Relaxed structures from a DFT study of these cases:
- an O vacancy with added H near the interface of HfO2/SiO2 on Si(001) (model 2)
- an O vacancy near the interface of HfO2/SiO2 on Si(001) (model 2)

They can include metastable forms and reference structures, such as a clean host or a free molecule. Learned potentials proposed many of the starting structures, and made any amorphous part.

A periodic cell (H5Hf33O129Si122, charge +1), relaxed in r2SCAN:
289
Lattice="10.8885 0 0 0 10.8885 0 -0.2638 -0.329 39.0348" pbc="T T T"
O 7.962 7.99 0.192
O 2.754 8.074 0.249
O 2.674 2.581 0.347
Si 9.032 9.183 0.543
Si 7.363 1.635 0.624
Si 1.663 6.898 0.575
Si 1.581 1.43 0.723
Si 8.982 3.446 0.705
Si 6.845 6.886 0.662
Si 3.857 9.197 0.723
Si 3.754 3.72 0.784
Si 10.789 8.03 1.718
Si 5.474 2.532 1.841
Si 10.779 2.541 1.946
Si 8.036 5.244 1.895
Si 2.683 10.734 2.025
Si 8.105 10.767 2.029
Si 2.628 5.321 2.056
Si 5.378 8.041 2.069
Si 9.473 6.646 3.184
Si 1.23 9.345 3.248
Si 4.104 1.213 3.299
Si 6.705 3.925 3.311
Si 1.217 3.95 3.329
Si 9.529 1.157 3.378
Si 4.032 6.638 3.391
Si 6.711 9.443 3.385
Si 2.675 2.584 4.62
Si 8.126 8.012 4.614
Si 8.109 2.562 4.651
Si 5.377 5.261 4.718
Si 10.773 5.322 4.667
Si 2.615 8.018 4.652
Si 10.855 10.685 4.714
Si 5.362 10.763 4.752
Si 1.34 1.202 6.008
Si 9.441 3.936 6.029
Si 1.276 6.655 6.025
Si 6.761 6.654 6.007
Si 9.46 9.346 6.046
Si 3.975 9.371 6.041
Si 6.757 1.232 6.057
Si 3.998 3.92 6.057
Si -0.045 2.565 7.353
Si 5.391 2.58 7.412
Si 2.638 5.302 7.394
Si 8.093 5.299 7.393
Si 5.37 8 7.366
Si 10.821 7.996 7.406
Si 2.651 10.74 7.412
Si 8.102 10.732 7.396
Si 4.033 1.205 8.749
Si 9.481 1.216 8.735
Si 1.287 3.93 8.746
Si 6.731 9.354 8.736
Si 6.747 3.956 8.777
Si 9.455 6.641 8.761
Si 4.009 6.658 8.761
Si 1.286 9.367 8.762
Si 2.682 2.584 10.084
Si 8.156 2.608 10.112
Si 5.369 5.305 10.132
Si 10.799 5.273 10.114
Si 2.651 8.023 10.14
Si 8.093 8.005 10.114
Si 5.38 10.715 10.091
Si 10.79 10.704 10.104
Si 1.294 1.203 11.373
Si 6.782 1.195 11.381
Si 4.03 3.926 11.49
Si 1.248 6.643 11.462
Si 6.752 6.65 11.497
Si 4.035 9.39 11.502
Si 9.433 9.351 11.506
Si 9.486 3.957 11.561
Si 8.081 -0.108 12.82
Si 0.028 2.523 12.806
Si 5.483 2.536 12.76
Si 2.618 5.298 12.804
Si 2.61 10.775 12.78
Si 8.068 5.315 12.933
Si 5.403 8.023 12.866
Si 10.767 7.962 12.875
Si 9.508 1.207 14.145
Si 3.985 1.321 14.095
Si 1.273 9.389 14.123
Si 1.365 3.866 14.213
Si 4.002 6.644 14.153
Si 6.744 3.847 14.259
Si 6.76 9.439 14.259
Si 9.372 6.699 14.37
Si 4.916 10.477 15.326
Si 3.356 3.162 15.447
Si 4.971 4.908 15.361
Si 10.558 4.941 15.394
Si 2.801 8.205 15.422
Si 10.657 10.558 15.474
Si 8.388 2.692 15.562
Si 8.316 8.445 15.722
O 3.907 9.355 15.929
O 9.447 3.877 15.95
O 9.539 9.481 16.041
H 0.416 0.301 16.657
O 0.532 5.369 16.681
O 2.063 7.57 16.716
H 5.271 5.235 16.785
O 8.008 1.916 16.945
O 3.696 2.717 17.022
H 4.772 0.504 17.096
O 7.544 8.305 17.171
Si 1.183 6.514 17.563
Si 4.519 1.75 18.01
O -0.043 7.312 18.234
Si 7.571 1.45 18.44
O 7.469 10.705 18.436
O 6.019 2.033 18.559
O 2.148 5.675 18.557
Si 7.548 9.091 18.607
O 3.811 7.554 19.099
O 3.499 1.587 19.264
O 8.889 8.669 19.399
O 4.223 10.09 19.41
O 6.293 8.53 19.491
O 8.587 2.007 19.565
Si 10.303 7.902 19.635
Si 3.063 6.259 19.743
Si 4.726 8.625 19.897
O 4.217 5.27 20.241
Si 3.595 0.374 20.317
O 0.558 8.773 20.298
O 10.402 3.828 20.566
O 9.903 6.613 20.6
Si 9.6 2.418 20.828
O 6.807 5.8 20.833
O 2.007 6.59 20.949
O 2.181 -0.119 20.965
O 10.691 1.175 21.01
Si 5.409 5.164 21.332
O 4.223 8.467 21.443
O 4.527 0.73 21.564
O 5.504 3.604 21.704
O 6.934 10.478 21.713
Hf 8.253 6.705 21.807
Hf 1.913 8.533 21.768
Si 0.97 0.564 21.944
Hf 0.23 5.242 21.853
O 8.723 2.475 22.196
O 9.091 8.657 22.221
Si 5.674 0.24 22.553
O 6.812 7.994 22.686
Si 7.703 9.392 22.664
O 0.625 10.037 22.707
O 5.059 5.827 22.821
O 1.655 1.588 22.937
O 9.229 5.442 22.894
O 0 3.675 23.04
O 0.545 7.387 23
O 2.017 5.041 23.142
O 6.103 1.512 23.47
Hf 5.398 3.51 23.649
O 2.904 8.221 23.558
Hf 4.91 7.751 23.678
O 5.392 10.014 23.727
Hf 9.122 3.347 23.947
O 8.177 10.124 24.027
Hf 1.621 3.208 24.139
Hf 10.338 8.899 24.081
O 3.67 2.774 24.321
O 7.196 4.005 24.278
Hf 1.934 6.585 24.497
O 8.918 7.757 25.005
Hf 6.705 0.382 25.244
O -0.122 2.43 25.224
O 3.796 6.555 25.198
O 8.268 1.874 25.284
O 0.615 5.236 25.343
O 6.132 7.513 25.324
O 0.089 10.281 25.444
O 0.634 7.846 25.643
O 5.2 4.345 25.86
O 9.083 4.49 25.935
O 5.826 1.936 26.14
Hf 9.946 6.353 26.137
O 2.055 3.381 26.154
Hf 9.81 0.849 26.302
Hf 3.902 2.677 26.44
Hf 7.162 3.595 26.405
Hf 7.454 8.549 26.525
O 5.727 10.019 26.466
O 8.226 10.467 26.534
Hf 5.143 6.254 26.774
Hf 0.229 3.726 27.042
O 3.295 0.884 27.195
Hf 1.225 9.467 27.191
O 3.095 8.713 27.297
O 6.832 5.226 27.536
O 8.929 7.532 27.515
O 9.724 2.345 27.693
O 0.046 0.066 27.904
O -0.157 5.574 27.87
O 6.197 7.75 27.892
Hf 4.512 10.055 28.16
O 7.232 2.784 28.303
O 3.853 3.372 28.343
O 3.798 6.095 28.25
O 1.115 2.698 28.527
O 0.739 8.065 28.515
O 6.455 10.055 29.111
Hf 2.823 1.712 29.159
O 2.348 10.223 29.181
Hf 9.912 7.126 29.318
Hf 2.713 7.604 29.253
O 4.632 0.82 29.373
Hf 10.471 1.383 29.459
Hf 7.16 4.476 29.532
O 8.598 0.715 29.61
Hf 6.603 1.254 29.566
O 8.875 5.424 29.743
O 4.4 8.561 29.687
Hf 4.095 4.652 30.011
O 5.891 5.974 30.002
Hf 6.348 8.066 29.959
O 8.495 8.368 30.117
O 5.662 3.151 30.271
O 1.415 1.235 30.523
O 2.683 5.949 30.515
O 2.896 3.159 30.826
O 10.477 10.416 30.792
O 10.454 2.843 31.047
O -0.172 6.442 31.017
O 1.848 8.204 31.054
Hf 1.609 10.174 31.188
Hf 8.499 10.281 31.238
O 7.839 3.806 31.381
O 7.027 1.091 31.501
Hf 9.688 4.716 31.58
O 6.734 9.214 31.691
Hf 1.352 2.699 32.033
O 3.362 10.409 32.046
O 4.921 4.683 32.148
Hf 1.552 6.519 32.25
Hf 6.15 2.84 32.33
O 0.801 4.575 32.486
O 5.427 7.37 32.534
O 1.097 0.708 32.919
O 4.736 1.567 32.932
Si 4.753 5.98 33.136
Si 6.17 8.704 33.133
O 8.848 10.325 33.211
Si 4.179 0.109 33.299
O 9.006 5.394 33.288
O 3.196 6.266 33.348
O 0.587 7.614 33.584
O 5.244 9.857 33.776
O 6.6 3.332 34.179
O 7.398 8.411 34.158
Si 1.649 0.901 34.429
O 1.579 2.602 34.378
O 5.622 5.767 34.472
O 3.132 0.322 34.562
Si 8.545 9.523 34.584
Si 9.251 5.156 34.855
O 10.192 3.818 35.004
Si 0.046 7.652 35.089
Si 6.417 4.554 35.194
O 9.91 8.905 35.222
Si 0.806 3.567 35.521
O 10.058 6.365 35.527
O 0.734 0.391 35.646
O 1.646 4.902 35.746
O 7.886 5.003 35.697
O 7.898 10.394 35.811
O 1.345 7.554 36.097
O 5.501 4.263 36.495
Si 1.943 6.174 36.725
O 0.739 2.668 36.865
O 3.561 6.191 36.917
Si 0.224 1.133 37.002
O 9.512 1.094 37.105
Si 8.345 -0.02 37.284
Si 4.694 5.194 37.532
O 7.114 0.672 38.113
O 1.167 5.885 38.141
O 8.993 9.649 38.164
O 0.851 0.457 38.326
H 9.099 3.511 38.359
O 5.764 6.069 38.379
O 3.941 4.128 38.462
H 4.226 9.463 38.553

A periodic cell (H5Hf33O129Si122, charge -1), relaxed in r2SCAN:
289
Lattice="10.8885 0 0 0 10.8885 0 -0.2638 -0.329 39.0348" pbc="T T T"
O 2.788 8.025 0.235
O 7.995 7.951 0.165
O 2.713 2.539 0.326
Si 9.062 9.144 0.536
Si 7.392 1.6 0.637
Si 1.69 6.86 0.592
Si 1.62 1.39 0.719
Si 9.018 3.403 0.709
Si 6.881 6.847 0.653
Si 3.892 9.148 0.721
Si 3.783 3.683 0.787
Si 10.819 7.994 1.721
Si 5.505 2.497 1.843
Si 10.819 2.495 1.943
Si 8.073 5.205 1.887
Si 2.72 10.69 2.016
Si 8.14 10.724 2.025
Si 2.66 5.277 2.061
Si 5.416 7.992 2.062
Si 9.511 6.6 3.183
Si 1.274 9.302 3.248
Si 4.142 1.166 3.294
Si 1.256 3.9 3.332
Si 6.748 3.882 3.31
Si 9.573 1.107 3.375
Si 4.076 6.589 3.39
Si 6.753 9.389 3.378
Si 2.717 2.535 4.621
Si 8.153 2.513 4.647
Si 2.662 7.971 4.649
Si 8.169 7.963 4.614
Si 5.421 5.213 4.718
Si 10.814 5.274 4.663
Si 0.011 10.639 4.715
Si 5.406 10.711 4.737
Si 1.387 1.152 6.01
Si 6.802 1.171 6.043
Si 9.488 3.884 6.026
Si 1.324 6.604 6.018
Si 6.809 6.604 6.008
Si 4.028 9.322 6.037
Si 9.508 9.294 6.044
Si 4.047 3.867 6.056
Si 0.003 2.516 7.355
Si 5.438 2.512 7.4
Si 8.141 5.244 7.389
Si 2.687 5.252 7.389
Si -0.014 7.945 7.401
Si 5.422 7.952 7.367
Si 2.706 10.69 7.409
Si 8.15 10.68 7.391
Si 9.533 1.157 8.733
Si 1.344 3.877 8.745
Si 6.788 9.302 8.739
Si 4.083 1.15 8.756
Si 6.798 3.878 8.754
Si 4.061 6.604 8.757
Si 9.511 6.586 8.752
Si 1.348 9.314 8.754
Si 2.727 2.53 10.095
Si 8.202 2.542 10.106
Si -0.031 5.222 10.109
Si 5.418 5.216 10.098
Si 8.158 7.945 10.108
Si 2.717 7.982 10.138
Si -0.028 10.655 10.096
Si 5.433 10.66 10.096
Si 1.357 1.138 11.395
Si 6.83 1.142 11.39
Si 6.8 6.554 11.439
Si 4.088 3.864 11.497
Si 9.547 3.89 11.545
Si 1.312 6.596 11.453
Si 4.094 9.338 11.516
Si 9.51 9.302 11.494
Si 2.729 -0.106 12.816
Si 5.499 2.448 12.785
Si 0.078 2.469 12.817
Si 2.677 5.254 12.798
Si 5.504 7.933 12.8
Si 8.127 10.687 12.797
Si 8.126 5.252 12.89
Si -0.035 7.924 12.875
Si 9.531 1.14 14.132
Si 4.08 6.607 14.118
Si 1.382 9.36 14.114
Si 4.187 1.134 14.216
Si 1.455 3.802 14.217
Si 6.799 3.797 14.219
Si 6.732 9.385 14.17
Si 9.424 6.634 14.327
Si 5.02 4.842 15.318
Si 3.446 3.047 15.438
Si 10.613 4.881 15.36
Si 2.968 8.229 15.409
Si 10.702 10.487 15.436
Si 8.412 2.641 15.549
Si 8.317 8.409 15.619
Si 5.278 10.479 15.685
O 9.514 3.799 15.916
O 4.062 9.289 15.984
O 9.57 9.41 15.98
H 0.423 0.224 16.644
O 2.143 7.524 16.644
H 5.342 5.194 16.734
O 0.486 5.383 16.697
O 8.003 1.949 16.975
O 3.651 2.814 17.09
O 7.592 8.261 17.121
H 3.926 0.408 17.507
Si 1.196 6.554 17.487
Si 4.303 1.696 18.06
O 0.002 7.428 18.159
Si 7.471 1.4 18.399
O 5.889 1.839 18.507
Si 7.516 9.048 18.535
O 7.592 10.658 18.483
O 2.095 5.741 18.576
O 3.652 7.73 19.176
O 6.22 8.536 19.416
O 8.772 8.494 19.45
O 3.45 1.798 19.495
O 8.44 2.018 19.585
Si 10.295 7.909 19.564
O 4.261 10.228 19.605
Si 2.999 6.352 19.74
Si 4.7 8.713 19.936
O 4.187 5.393 20.221
O 0.475 8.819 20.308
Si 3.549 0.514 20.434
O 9.964 6.592 20.526
O 10.339 3.793 20.578
Si 9.492 2.395 20.795
O 6.77 5.844 20.787
O 2.123 -0.089 20.996
O 10.59 1.153 20.996
O 1.956 6.631 20.979
Si 5.377 5.214 21.29
O 4.267 8.465 21.504
Hf 8.245 6.802 21.642
O 5.469 3.649 21.659
Hf 1.859 8.579 21.74
O 4.392 0.806 21.767
Hf 0.17 5.246 21.789
O 6.863 10.534 21.753
Si 0.887 0.59 21.929
O 8.677 2.467 22.211
O 9.061 8.729 22.224
Si 5.622 0.295 22.62
O 6.789 8.022 22.651
Si 7.652 9.43 22.67
O 0.571 10.074 22.723
O 9.15 5.522 22.772
O 5.038 5.831 22.813
O 1.549 1.65 22.91
O 0.5 7.431 23.002
O -0.079 3.767 23.089
O 1.983 5.054 23.127
O 6.08 1.568 23.528
O 2.861 8.251 23.541
Hf 5.35 3.59 23.601
Hf 4.872 7.787 23.623
O 5.373 10.054 23.789
Hf 9.052 3.358 23.931
Hf 1.564 3.244 24.125
Hf 10.3 8.915 24.055
O 8.118 10.127 24.062
O 3.639 2.822 24.305
O 7.145 4.037 24.281
Hf 1.901 6.606 24.458
O 8.892 7.766 25.008
O -0.167 2.445 25.219
O 3.758 6.575 25.177
Hf 6.67 0.413 25.272
O 8.231 1.902 25.308
O 6.096 7.546 25.301
O 0.607 5.253 25.357
O 0.053 10.288 25.441
O 0.609 7.858 25.645
O 5.162 4.38 25.85
O 9.048 4.515 25.93
O 2.012 3.367 26.149
Hf 9.928 6.369 26.13
O 5.797 1.954 26.213
Hf 9.791 0.862 26.299
Hf 3.882 2.733 26.405
Hf 7.122 3.621 26.399
Hf 7.452 8.567 26.477
O 5.701 10.046 26.492
O 8.206 10.491 26.554
Hf 5.111 6.305 26.745
Hf 0.194 3.738 27.032
O 3.288 0.955 27.246
Hf 1.188 9.444 27.159
O 3.082 8.771 27.251
O 6.782 5.244 27.539
O 8.912 7.547 27.51
O 9.719 2.345 27.7
O 0.061 0.079 27.895
O 10.689 5.576 27.871
O 6.213 7.771 27.864
Hf 4.477 10.11 28.16
O 7.242 2.814 28.308
O 3.845 3.477 28.318
O 3.792 6.188 28.257
O 1.094 2.753 28.543
O 0.719 8.042 28.493
O 6.451 10.109 29.101
Hf 2.857 1.857 29.157
O 2.322 10.077 29.208
Hf 9.909 7.126 29.305
Hf 2.696 7.707 29.274
O 4.599 0.849 29.42
Hf 10.492 1.391 29.451
Hf 7.149 4.501 29.52
O 8.6 0.76 29.632
Hf 6.594 1.28 29.561
O 4.427 8.604 29.676
O 8.86 5.439 29.752
Hf 6.373 8.114 29.903
Hf 4.105 4.761 29.997
O 5.903 6.029 30.007
O 8.522 8.417 30.095
O 5.637 3.198 30.253
O 1.474 1.253 30.495
O 2.695 6.027 30.529
O 2.888 3.256 30.813
O 10.486 10.467 30.795
O -0.178 6.432 31.011
O 10.47 2.841 31.055
O 1.798 8.222 31.093
Hf 1.619 10.192 31.189
Hf 8.507 10.306 31.234
O 7.83 3.806 31.369
O 6.992 1.109 31.5
Hf 9.682 4.711 31.577
O 6.755 9.201 31.68
Hf 1.37 2.721 32.027
O 4.928 4.738 32.139
O 3.375 10.38 32.059
Hf 6.122 2.874 32.306
Hf 1.539 6.522 32.262
O 0.792 4.579 32.493
O 5.366 7.428 32.598
O 1.122 0.732 32.907
O 4.669 1.621 32.88
Si 6.175 8.739 33.132
Si 4.736 6.009 33.16
O 8.856 10.333 33.209
Si 4.185 0.142 33.281
O 9.006 5.379 33.29
O 3.172 6.248 33.375
O 0.571 7.596 33.602
O 5.305 9.948 33.76
O 6.579 3.33 34.16
O 7.4 8.424 34.154
Si 1.665 0.918 34.422
O 1.589 2.615 34.374
O 5.624 5.77 34.479
O 3.151 0.343 34.557
Si 8.552 9.529 34.585
Si 9.248 5.143 34.859
O 10.196 3.812 35.009
Si 0.039 7.641 35.11
Si 6.405 4.542 35.191
O 9.914 8.902 35.223
Si 0.81 3.565 35.528
O 10.037 6.36 35.538
O 0.749 0.392 35.627
O 1.642 4.904 35.744
O 7.88 4.976 35.691
O 7.91 10.396 35.81
O 1.34 7.54 36.113
O 5.487 4.237 36.479
Si 1.951 6.161 36.743
O 0.753 2.655 36.861
O 3.571 6.171 36.914
Si 0.247 1.115 37.002
O 9.537 1.069 37.099
Si 8.367 -0.043 37.293
Si 4.704 5.172 37.537
O 7.138 0.647 38.113
O 1.178 5.854 38.148
O 9.018 9.614 38.148
O 0.89 0.429 38.306
H 9.126 3.458 38.355
O 5.795 6.037 38.358
O 3.952 4.104 38.459
H 4.257 9.404 38.542

A periodic cell (H5Hf33O129Si122, net moment 1 μB), relaxed in r2SCAN:
289
Lattice="10.8885 0 0 0 10.8885 0 -0.2638 -0.329 39.0348" pbc="T T T"
O 2.769 8.035 0.241
O 7.978 7.955 0.176
O 2.693 2.546 0.333
Si 9.045 9.149 0.536
Si 7.373 1.602 0.629
Si 1.673 6.865 0.581
Si 1.599 1.397 0.717
Si 8.997 3.409 0.705
Si 6.862 6.851 0.655
Si 3.873 9.157 0.72
Si 3.768 3.687 0.781
Si 10.801 7.997 1.717
Si 5.487 2.499 1.84
Si 10.797 2.502 1.941
Si 8.052 5.209 1.889
Si 2.7 10.697 2.017
Si 8.12 10.73 2.025
Si 2.642 5.283 2.053
Si 5.396 8 2.062
Si 9.491 6.606 3.181
Si 1.251 9.307 3.245
Si 4.121 1.172 3.295
Si 1.235 3.908 3.327
Si 6.725 3.887 3.308
Si 9.55 1.115 3.373
Si 4.053 6.596 3.386
Si 6.731 9.398 3.379
Si 2.693 2.542 4.618
Si 8.129 2.52 4.645
Si 2.637 7.976 4.646
Si 8.145 7.969 4.612
Si 5.396 5.219 4.715
Si 10.792 5.28 4.662
Si -0.013 10.644 4.712
Si 5.383 10.718 4.742
Si 1.361 1.159 6.007
Si 6.78 1.18 6.046
Si 9.464 3.891 6.024
Si 1.3 6.611 6.017
Si 6.783 6.61 6.005
Si 4.001 9.326 6.036
Si 9.483 9.301 6.041
Si 4.021 3.874 6.053
Si -0.024 2.522 7.353
Si 5.413 2.524 7.399
Si 2.661 5.258 7.389
Si 8.116 5.251 7.386
Si -0.041 7.951 7.399
Si 5.394 7.955 7.365
Si 2.678 10.695 7.405
Si 8.128 10.687 7.393
Si 4.056 1.156 8.747
Si 9.508 1.167 8.738
Si 1.314 3.884 8.743
Si 9.483 6.593 8.75
Si 6.759 9.308 8.733
Si 6.772 3.891 8.757
Si 4.034 6.609 8.759
Si 1.317 9.321 8.752
Si 2.703 2.535 10.085
Si 8.177 2.556 10.11
Si -0.062 5.228 10.109
Si 5.393 5.228 10.107
Si 2.679 7.983 10.136
Si 8.127 7.954 10.102
Si -0.055 10.661 10.101
Si 5.405 10.667 10.088
Si 1.333 1.151 11.391
Si 6.798 1.15 11.384
Si 6.781 6.566 11.446
Si 4.055 3.869 11.491
Si 1.275 6.601 11.456
Si 4.062 9.342 11.502
Si 9.476 9.305 11.49
Si 9.518 3.903 11.554
Si 0.054 2.478 12.816
Si 5.482 2.468 12.781
Si 2.643 5.254 12.793
Si 5.451 7.926 12.796
Si 8.11 10.713 12.793
Si 2.678 10.763 12.807
Si 8.099 5.266 12.911
Si -0.082 7.926 12.876
Si 9.512 1.155 14.138
Si 4.037 6.6 14.124
Si 1.327 9.358 14.117
Si 4.075 1.216 14.191
Si 1.412 3.821 14.219
Si 6.768 3.806 14.235
Si 6.755 9.342 14.151
Si 9.395 6.649 14.357
Si 4.994 4.858 15.339
Si 10.588 4.897 15.386
Si 2.884 8.194 15.405
Si 5.105 10.401 15.442
Si 3.389 3.101 15.47
Si 10.678 10.508 15.452
Si 8.393 2.654 15.556
Si 8.305 8.42 15.668
O 9.482 3.818 15.926
O 3.991 9.283 15.957
O 9.547 9.434 15.999
H 0.415 0.247 16.649
H 5.772 0.032 16.657
O 0.49 5.361 16.712
O 2.096 7.52 16.663
H 5.315 5.215 16.752
O 7.99 1.933 16.964
O 3.604 2.807 17.101
O 7.532 8.336 17.137
Si 1.183 6.526 17.532
Si 4.389 1.746 18.064
O -0.016 7.375 18.208
Si 7.512 1.466 18.444
O 7.523 10.716 18.488
O 5.953 2 18.566
O 2.122 5.713 18.578
Si 7.523 9.101 18.578
O 3.714 7.671 19.132
O 3.45 1.757 19.436
O 8.827 8.598 19.41
O 6.239 8.568 19.451
O 4.211 10.198 19.486
O 8.524 2.052 19.58
Si 10.294 7.918 19.606
Si 3.03 6.328 19.745
Si 4.691 8.709 19.907
O 4.211 5.367 20.233
O 0.511 8.811 20.311
Si 3.557 0.475 20.386
O 10.377 3.841 20.58
O 9.923 6.622 20.581
Si 9.551 2.438 20.821
O 6.798 5.833 20.824
O 2.142 -0.089 20.995
O 10.639 1.192 21.019
O 1.98 6.629 20.97
Si 5.394 5.212 21.319
O 4.229 8.507 21.468
O 4.455 0.768 21.678
O 5.475 3.649 21.689
O 6.9 10.52 21.735
Hf 0.211 5.268 21.832
Hf 8.251 6.756 21.758
Hf 1.885 8.579 21.76
Si 0.923 0.596 21.951
O 8.698 2.505 22.209
O 9.077 8.7 22.224
Si 5.651 0.278 22.592
O 6.8 8.027 22.678
Si 7.683 9.428 22.667
O 0.588 10.072 22.723
O 5.049 5.857 22.822
O 1.602 1.628 22.943
O 9.196 5.489 22.866
O 0.521 7.425 23.012
O -0.028 3.732 23.064
O 2.005 5.068 23.144
O 6.096 1.553 23.502
Hf 5.375 3.556 23.631
O 2.883 8.254 23.556
Hf 4.892 7.786 23.66
O 5.394 10.048 23.77
Hf 9.095 3.381 23.945
O 8.165 10.149 24.038
Hf 1.599 3.243 24.14
Hf 10.315 8.927 24.077
O 3.656 2.804 24.318
O 7.17 4.037 24.286
Hf 1.917 6.616 24.486
O 8.902 7.78 25.018
O -0.141 2.459 25.23
O 3.779 6.581 25.193
Hf 6.694 0.407 25.26
O 8.252 1.905 25.298
O 6.116 7.538 25.321
O 0.609 5.264 25.356
O 0.077 10.306 25.447
O 0.621 7.873 25.656
O 5.179 4.364 25.862
O 9.067 4.52 25.942
Hf 9.936 6.378 26.141
O 5.814 1.947 26.186
O 2.038 3.396 26.158
Hf 9.8 0.874 26.302
Hf 3.888 2.696 26.431
Hf 7.142 3.616 26.405
Hf 7.443 8.568 26.519
O 5.72 10.037 26.484
O 8.218 10.489 26.542
Hf 5.127 6.278 26.762
Hf 0.216 3.748 27.044
O 3.276 0.901 27.195
Hf 1.211 9.481 27.179
O 3.083 8.733 27.298
O 6.81 5.244 27.54
O 8.916 7.551 27.523
O 9.72 2.362 27.7
O 0.044 0.086 27.903
O -0.169 5.597 27.879
O 6.189 7.765 27.891
O 3.787 6.116 28.246
Hf 4.501 10.073 28.164
O 7.24 2.808 28.31
O 3.84 3.391 28.339
O 1.105 2.724 28.534
O 0.73 8.088 28.519
O 6.447 10.072 29.119
Hf 2.813 1.73 29.151
Hf 2.704 7.622 29.249
O 2.348 10.239 29.188
Hf 9.907 7.142 29.318
O 4.627 0.844 29.368
Hf 10.465 1.398 29.457
Hf 7.152 4.496 29.531
O 8.593 0.726 29.608
Hf 6.6 1.271 29.558
O 8.865 5.444 29.748
O 4.392 8.576 29.689
Hf 4.087 4.667 30.003
O 5.878 5.992 30.005
Hf 6.341 8.081 29.953
O 8.489 8.384 30.12
O 5.654 3.168 30.265
O 1.409 1.25 30.52
O 2.674 5.963 30.51
O 2.891 3.174 30.827
O 10.473 10.427 30.79
O -0.179 6.453 31.019
O 10.446 2.853 31.052
O 1.84 8.216 31.057
Hf 1.606 10.187 31.183
Hf 8.494 10.29 31.233
O 7.832 3.819 31.381
O 7.02 1.105 31.495
Hf 9.681 4.727 31.58
O 6.727 9.224 31.69
Hf 1.347 2.71 32.032
O 3.362 10.415 32.044
O 4.916 4.692 32.146
Hf 1.549 6.528 32.248
Hf 6.143 2.852 32.322
O 0.796 4.585 32.485
O 5.419 7.38 32.539
O 1.096 0.712 32.912
O 4.732 1.576 32.931
Si 4.748 5.987 33.137
Si 6.167 8.712 33.132
O 8.846 10.325 33.207
Si 4.178 0.116 33.296
O 9.004 5.397 33.292
O 3.191 6.271 33.347
O 0.587 7.61 33.591
O 5.244 9.867 33.778
O 6.605 3.337 34.168
O 7.396 8.412 34.153
Si 1.645 0.903 34.423
O 1.572 2.603 34.373
O 5.621 5.77 34.47
O 3.13 0.328 34.559
Si 8.546 9.52 34.58
Si 9.247 5.155 34.859
O 10.186 3.815 35.006
Si 0.047 7.647 35.096
Si 6.413 4.553 35.189
O 9.911 8.9 35.218
Si 0.8 3.562 35.523
O 10.055 6.363 35.533
O 0.731 0.386 35.635
O 1.642 4.896 35.742
O 7.881 5.003 35.698
O 7.901 10.386 35.808
O 1.346 7.543 36.104
O 5.492 4.245 36.479
Si 1.945 6.161 36.731
O 0.737 2.656 36.861
O 3.563 6.171 36.916
Si 0.228 1.118 37.001
O 9.518 1.073 37.106
Si 8.352 -0.043 37.287
Si 4.697 5.172 37.531
O 7.12 0.644 38.112
O 1.167 5.86 38.14
O 9.002 9.618 38.153
O 0.867 0.434 38.311
H 9.109 3.47 38.355
O 5.777 6.04 38.367
O 3.947 4.099 38.456
H 4.24 9.418 38.545
